AlN, defect pair of an interstitial H atom and a N self-interstitial, charge +1, spin 1/2, about C1 symmetry, nucleus: N with 1 H at 1.03 Å, 1 N at 1.34 Å and 2 Al at 1.90 to 1.93 Å, part of the defect, 1.34 Å from the atom with the most spin; DFT-HSE06; ¹⁴N isotropic hyperfine coupling constant: 2.58 MHz; ¹⁴N anisotropic hyperfine constant b (A∥ = a + 2b): 11.6 MHz; ¹⁴N nuclear quadrupole coupling constant: 3.44 MHz; EFG asymmetry parameter η: 0.04; atomic spin population (Voronoi partitioning): 0.171 electrons; l = 0 projected spin population in the atom's PAW sphere: 0.003 electrons